Li2MgGeTe4 [I-42m]; r2SCAN+rVV10; elastic shear modulus: 11 GPa; elastic modulus: 30 GPa